- In0.4375Ga0.5625As0.9375Sb0.0625–Al0.6875Ga0.3125As0.25Sb0.75 heterointerface, pseudomorphic on InP(001): HSE06 + SOC CBO (Al0.6875Ga0.3125As0.25Sb0.75 relative to In0.4375Ga0.5625As0.9375Sb0.0625) 0.963 eV, VBO (In0.4375Ga0.5625As0.9375Sb0.0625 relative to Al0.6875Ga0.3125As0.25Sb0.75) -0.282 eV, theoretical E_g(In0.4375Ga0.5625As0.9375Sb0.0625) 0.539 eV, theoretical E_g(Al0.6875Ga0.3125As0.25Sb0.75) 1.22 eV
- P-3m1 MgBr2(0001) on P-4m2 AlInP2(112) [zincblende (110)]: r2SCAN+rVV10 ideal work of separation 0.177 J/m^2, shortest film–substrate distance 3.61 Å, interface dipole potential -0.131 eV
- Pt2Si(112)/AlAs(110) stack: r2SCAN+rVV10 with HSE06 band edges (remark: this method failed a lab check: a barrier's change between two metals on one substrate) electron barrier height 0.938 eV, hole barrier height 1.04 eV
- trigonal SiO2(10-10) on a MgSb2O6(101) substrate: r2SCAN+rVV10 ideal work of separation 3.30 J/m^2, shortest film–substrate distance 1.63 Å, interface dipole potential 2.66 eV
- hexagonal GaN(10-10) on a ScAlN2(010) [wurtzite (10-10)] substrate: r2SCAN+rVV10 ideal work of separation 3.93 J/m^2, shortest film–substrate distance 1.99 Å, interface dipole potential 2.36 eV
- NbGe2(10-10)/hexagonal CdS(11-20) stack: r2SCAN+rVV10 with HSE06 band edges (remark: this method failed a lab check: a barrier's change between two metals on one substrate) electron barrier height 0.205 eV, hole barrier height 1.99 eV
- LaGa2(0001) on a LiCl(100) substrate: r2SCAN+rVV10 shortest film–substrate distance 3.03 Å, interface dipole potential 1.98 eV
- Au(111)/ZnO(11-20) stack: r2SCAN+rVV10 with HSE06 band edges (remark: this method failed a lab check: a barrier's change between two metals on one substrate) electron barrier height 0.594 eV, hole barrier height 1.93 eV [measured: Au on ZnO: Schottky barrier for electrons = 0.65 eV ((0001) face, n-type)]